DFT results

formula, space group, system, functional, remark, result
ZrB2, P6/mmm, Pd migration by the interstitial mechanism, r2SCAN, not checked against measurements; may not be converged with the cell's size, highest saddle-point energy along the Pd diffusion path relative to bulk Pd 10.91 eV
a-InGaO (In:Ga = 2:1), -, "Ga atom (bonded to 6 O at 1.85 to 2.13 Å), pristine, quenched model 3", LAK on r²SCAN geometries, such values missed their lab check; a learned potential made the glass, ⁷¹Ga NMR quadrupolar coupling parameter C_Q -13.2 MHz
cubic Y2O3, Ia-3, "Hf on Y's site next to a vacancy of Y, charge -1, spin 1/2, on the Y site with 6 O at a mean 2.28 Å and the Y site with 6 O at a mean 2.28 Å, about C1 symmetry", HSE06, this charge is never the stable one, total net spin on hafnium atoms 0.00 electrons; total net spin on oxygen atoms 1.02 electrons; total net spin on yttrium atoms -0.02 electrons
niobium subnitride, No. 162, "O interstitial, in 1 bar H2O + 1 bar H2, provided no compound precipitates", r²SCAN+rVV10 on rescaled r²SCAN geometries, "not checked against measurements; beyond the dilute limit, so only a formal value", log₁₀ solubility of O (O/host atomic ratio) at 100 °C 4.6; log₁₀ solubility of O (O/host atomic ratio) at 400 °C 1.3; log₁₀ solubility of O (O/host atomic ratio) at 800 °C 0.0
rhombohedral LaAlO3, R-3c, "N on O's site next to Si on Al's site, charge +1, C1 symmetry", RPBE at r²SCAN's lattice, -, mean Si–O distance (defect Si to 5 O neighbours) 1.825 Å; N–Si bond length at the defect 1.833 Å
ZnMgSe2, No. 115, "P on the Zn site, atomically ordered alloy", r²SCAN+rVV10 with HSE06 band edges, the host's gap may be too narrow, donor level (+1/0) above Ev 1.68 eV; donor ionization energy (+1/0) 1.26 eV; acceptor ionization energy (0/-1) 2.33 eV; acceptor level (0/-1) below Ec 0.61 eV
α-AlF3(01-12) with an added AlF3 monomer, -, "reaction Al* + F* + CH3COOH(g) → Al(CH3COO)* + HF(g) at the added Al atom (originally bonded to 5 F), 1.92 nm² slab cell", r²SCAN+rVV10, not checked against measurements; a state may be metastable, energy change on ligand uptake -0.46 eV
OH-terminated α-cristobalite SiO2(101) bearing 4.9 single Si–OH groups per square nanometer, -, "C atom (in C9H24N3O3Zr; bonded to 3 H and N; one of 3 alike) of the adsorbed product of the step O-Zr(NEtMe)3* + O3 → O-Zr(NEtMe)2(NMeCHMe-OOOH)* (earlier: Zr(NEtMe)4 binds at O-H and loses NEtMe as HNEtMe), adsorbate coverage of 0.61 per nm²", r²SCAN ΔSCF on r²SCAN+rVV10 geometries, not checked against measurements; the product may have lower forms, "C 1s core-level shift (CLS) vs. gas-phase Zr(NEtMe)4 C bonded to 3 H and N, mean of 4 alike atoms -0.07 eV; initial-state part of the C 1s shift (relative to C bonded to 3 H and N in gaseous Zr(NEtMe)4, a mean over 4 such atoms) 0.36 eV; final-state (screening) part of the C 1s shift (relative to C bonded to 3 H and N in gaseous Zr(NEtMe)4, a mean over 4 such atoms) -0.43 eV"
Ru2Si, Pnma, "added Ru atom, having taken the site of one Si, which it pushed off", RPBE + defect scattering theory, "not checked against measurements; less reliable, as a host atom has left its site; may depend on the cell's size", isotropic average of the dilute-limit defect resistivity per at.% 112 μΩ cm per at.%
beta-trisilicon tetranitride, No. 176, "Os on the Si site, charge -1, spin 1/2, about Cs symmetry, nucleus: N with 3 Si at 1.72 to 1.75 Å, 4.55 Å from the atom with the most spin, mean of 2 alike", DD-PBE0 on HSE06 geometries, -, ¹⁴N Fermi contact hyperfine constant 3.94 MHz; ¹⁴N dipolar HFCC A_dip (A∥ = A_iso + 2A_dip) 0.47 MHz; ¹⁴N nuclear quadrupole coupling constant -2.33 MHz; spin density integrated over the atom's Voronoi cell 0.009 electrons
"hydroxylated α-Al2O3(1-102), with 4.1 terminal OH and 4.1 bridging OH per nm²", -, "S atom (in C2H5S; bonded to C, and to Al of the surface; accepting 2 H bonds from O) of reacted EtSH (split into C2H5S (on Al) and H (on O)), coverage 0.82 per nm²", PBEsol ΔSCF on r²SCAN+rVV10 geometries, "its lab check passed, but had no case like this; other products may be lower", "EB(S 2p3/2) (adsorbate-free surface E_vac = 0, calibrated to one experimental line) 166.88 eV"
Mo2N, I41/amd, "free-standing 0.93 nm diameter [100] nanowire, 24 atoms per repeat, as Mo16N8, 300 K, current along the wire", RPBE on rescaled r²SCAN geometries, not checked against measurements, conductance in the ballistic limit (Fermi energy shifted by -0.2 eV) 6.31 G₀; conductance in the ballistic limit (Fermi energy shifted by -0.1 eV) 5.01 G₀; conductance in the ballistic limit (Fermi energy shifted by +0.1 eV) 5.92 G₀; conductance in the ballistic limit (Fermi energy shifted by +0.2 eV) 3.69 G₀